DFT results

[r2SCAN+rVV10] molybdenum triselenide (MoSe3) (space group P-1, No. 2): calculated density = 6.55 g/cm^3, energy above the convex hull of competing phases = 230 meV/atom, energy of cohesion = 3.86 eV atom⁻¹
[r2SCAN+D4] Cu2WS7 (space group P21): calculated density = 3.79 g/cm^3, energy above the convex hull of competing phases = 49 meV/atom
[r2SCAN+rVV10] 2H-MoSe2 (space group P63/mmc): calculated density = 6.81 g/cm^3, energy of cohesion = 4.56 eV atom⁻¹; vs expt.: density 6.9 g/cm³ (hexagonal, 298 K), cohesive energy 4.55 eV per atom (heats of formation)
[r2SCAN+U] Ti2MnGeO6 (space group R3, No. 146): calculated density = 4.53 g/cm^3, energy above the convex hull of competing phases = 142 meV/atom
[r2SCAN+rVV10] Rb2GeO2S (space group C2/c, No. 15): calculated density = 4.29 g/cm^3, energy of cohesion = 4.11 eV atom⁻¹
[r²SCAN] CaSn8 (space group P63/mmc): calculated density = 5.30 g/cm^3, energy of cohesion = 3.23 eV atom⁻¹, density of states at the Fermi level = 0.145 per eV per atom
[r²SCAN] Mn2YCaO6 (space group Pmc21, No. 26): calculated density = 5.18 g/cm^3, energy above the convex hull of competing phases = -2 meV/atom, energy of cohesion = 5.82 eV atom⁻¹, density of states at the Fermi level = 0.15 per eV per atom
[r2SCAN+rVV10] BiSc2Se5 (space group C2/m): calculated density = 5.66 g/cm^3, energy above the convex hull of competing phases = 77 meV/atom, energy of cohesion = 4.36 eV atom⁻¹
[r²SCAN] Al2BaGe (space group Pm, No. 6): calculated density = 4.39 g/cm^3, energy above the convex hull of competing phases = 48 meV/atom, energy of cohesion = 3.68 eV atom⁻¹, density of states at the Fermi level = 0.24 per eV per atom
[r2SCAN+rVV10] ScAsF8 (space group C2/c, No. 15): calculated density = 2.98 g/cm^3, energy above the convex hull of competing phases = -1 meV/atom, energy of cohesion = 4.50 eV atom⁻¹
[r²SCAN] scheelite-type strontium molybdate: calculated density = 4.69 g/cm^3, energy above the convex hull of competing phases = -256 meV/atom, energy of cohesion = 5.90 eV atom⁻¹; vs expt.: density 4.662 g/cm³ (scheelite)
[r²SCAN] CdK4AsP (space group Cm, No. 8): calculated density = 2.64 g/cm^3, energy of cohesion = 1.99 eV atom⁻¹
[r²SCAN] GaAgAu2 (space group Pmc21, No. 26): calculated density = 13.35 g/cm^3, energy above the convex hull of competing phases = 22 meV/atom, energy of cohesion = 3.27 eV atom⁻¹, density of states at the Fermi level = 0.25 per eV per atom
[r2SCAN+rVV10] PmTaBr8 (space group P-1): calculated density = 4.96 g/cm^3, energy above the convex hull of competing phases = 27 meV/atom
[r2SCAN+U] Mo4Al2O9 (space group P321, No. 150): calculated density = 6.02 g/cm^3, energy above the convex hull of competing phases = 38 meV/atom
[r2SCAN+rVV10] MoBiO4 (space group C2/c, No. 15), spin-restricted: calculated density = 7.90 g/cm^3, energy of cohesion = 5.11 eV atom⁻¹, density of states at the Fermi level = 0.58 per eV per atom
[r2SCAN+rVV10] HfNi4As4 (space group C2/m): calculated density = 9.11 g/cm^3, energy above the convex hull of competing phases = 75 meV/atom, energy of cohesion = 4.74 eV atom⁻¹, density of states at the Fermi level = 0.45 per eV per atom
[r2SCAN+rVV10] ZrPd2BiS6 (space group P21/c, No. 14), spin-restricted: calculated density = 5.68 g/cm^3, energy of cohesion = 4.38 eV atom⁻¹
[r²SCAN] Ca3LaNi2Co2N4 (space group Cmm2): calculated density = 4.98 g/cm^3, energy above the convex hull of competing phases = 29 meV/atom, energy of cohesion = 4.79 eV atom⁻¹, density of states at the Fermi level = 0.20 per eV per atom
[r²SCAN] TaFe6P4 (space group P-6m2): calculated density = 8.30 g/cm^3, energy above the convex hull of competing phases = 88 meV/atom, energy of cohesion = 4.87 eV atom⁻¹, density of states at the Fermi level = 0.54 per eV per atom
[r2SCAN+rVV10] BaIrGa (space group P4/nmm): calculated density = 8.46 g/cm^3, energy above the convex hull of competing phases = 1 meV/atom, energy of cohesion = 4.82 eV atom⁻¹, density of states at the Fermi level = 0.09 per eV per atom
[r²SCAN] NiTi2Ge2 (space group Pmc21, No. 26): calculated density = 6.81 g/cm^3, energy above the convex hull of competing phases = 65 meV/atom, energy of cohesion = 5.01 eV atom⁻¹, density of states at the Fermi level = 0.22 per eV per atom
[r2SCAN+rVV10] AgNi3As3 (space group Imma, No. 74): calculated density = 8.26 g/cm^3, energy of cohesion = 4.10 eV atom⁻¹, density of states at the Fermi level = 0.418 per eV per atom
[r2SCAN+rVV10] Ni2H2O (space group P-3m1, No. 164): calculated density = 5.93 g/cm^3, energy above the convex hull of competing phases = 218 meV/atom, energy of cohesion = 3.89 eV atom⁻¹, density of states at the Fermi level = 0.11 per eV per atom
[r²SCAN] SnFe2ThC (space group Cmcm, No. 63): calculated density = 9.16 g/cm^3, energy above the convex hull of competing phases = 108 meV/atom, energy of cohesion = 5.41 eV atom⁻¹, density of states at the Fermi level = 0.20 per eV per atom
[r²SCAN] MoGa2BaS6 (space group P21, No. 4): calculated density = 3.73 g/cm^3, energy above the convex hull of competing phases = 55 meV/atom, energy of cohesion = 4.33 eV atom⁻¹
[r²SCAN] In3WN5 (space group P21): calculated density = 6.66 g/cm^3, energy above the convex hull of competing phases = 83 meV/atom, energy of cohesion = 4.49 eV atom⁻¹
[r²SCAN] NbHf2Co2N5 (space group R-3m, No. 166): calculated density = 9.31 g/cm^3, energy above the convex hull of competing phases = 173 meV/atom, energy of cohesion = 6.24 eV atom⁻¹, density of states at the Fermi level = 0.26 per eV per atom
[r2SCAN+U] TlNiInI6 (space group P-1): calculated density = 4.53 g/cm^3, energy above the convex hull of competing phases = 15 meV/atom
[r²SCAN] diamond-cubic Ge (space group Fd-3m): calculated density = 5.28 g/cm^3, energy above the convex hull of competing phases = 1 meV/atom, energy of cohesion = 3.88 eV atom⁻¹; vs expt.: density 5.323 g/cm³ (cubic, 298 K), cohesive energy 377 kJ/mol (heat of atomization)
[r2SCAN+rVV10] MgCd2As2 (space group P-3m1): calculated density = 6.03 g/cm^3, energy above the convex hull of competing phases = 24 meV/atom, energy of cohesion = 2.46 eV atom⁻¹
[r2SCAN+U] MnFe3O2(PO4)2 (space group P-1): calculated density = 4.06 g/cm^3